DFT results

Within r²SCAN+rVV10, monoclinic CsInP2S7 [C2] is found to have an electron DOS effective mass of 2.7 m₀, a N_c at room temperature of 1.1e+20 per cm³, an energy separation to the next conduction band of 0.51 eV, a m_h* of 1.7 m₀, a density-of-states mass m_d* for holes of 2.2 m₀ and a VB effective density of states at room temperature of 7.9e+19 per cm³.